Computed values

At the r2SCAN level, AlTi4N3 MAX phase shows a total magnetic moment per atom of 0.00 μB/atom.

According to r2SCAN+rVV10, Rh5Zn2In5 [Pmn21] has a total magnetic moment per atom of 0.00 μB/atom.

According to r2SCAN, Ba5Nb6O18 [P4/mmm] has a total magnetic moment per atom of 0.00 μB/atom.

According to r2SCAN, KAl11O16(OH)2 [R-3m] has a total magnetic moment per atom of 0.00 μB/atom.

At the r2SCAN level, KVN2 [R3] shows a total magnetic moment per atom of 0.00 μB/atom.

According to r2SCAN+U, Cu2NiO4 [C2/c] has a total magnetic moment per atom of 0.00 μB/atom.

At the r2SCAN level, KSc30Se45 [C2/m] shows a total magnetic moment per atom of 0.00 μB/atom.

At the r2SCAN+rVV10 level, Sr2Eu2Te3 [R-3m] (remark: the magnetic order is undecided) shows a total magnetic moment per atom of 0.00 μB/atom.